Calculations on Cu on Hf's site in HfZrO4 (P21) (an ordered alloy) with DFT-r2SCAN (remark: the spin is unsure) yield an unpaired electron number in the q = +3 state of 2, an unpaired electron number in the q = +1 state of 2, an unpaired electron number in the q = -1 state of 2, an unpaired electron number in the q = -2 state of 1, an unpaired electron number in the q = -3 state of 0.0 and a local magnetic moment on the Cu atom in charge state +3, within its PAW sphere of 0.00 μB.
Calculations on an As-on-N substitution in ordered Sc0.125Al0.875N (Cm) (chemically ordered alloy, 2a site, 4 Al neighbors, mean bond length 1.94 Å) with DFT-r2SCAN (remark: the spin is unsure) yield an unpaired electron number in the q = +6 state of 0.0, an unpaired electron number in the q = +2 state of 2, an unpaired electron number in the q = +1 state of 1, an unpaired electron number in the q = 0 state of 0.0 and a local magnetic moment on the As atom in charge state +2, within its PAW sphere of 0.56 μB.